HSE06 run on PtCu2 (11-20) surface (space group P-3m1), d_slab = 8.0 Å finished: work function Φ = 4.6 eV
HSE06+D3(BJ) run on Zr3TaSe8 (space group C2/m), free-standing 2D crystal, 1-layer-thick film finished: work function Φ = 5.1 eV
LDA run on AgBi2F8 (space group C2/m), (110) surface, 10.5 Å film finished: work function Φ = 7.2 eV
PBEsol run on Ti5In2Sb (100) surface (space group I4/mmm), d_slab = 6.2 Å finished: work function Φ = 4.2 eV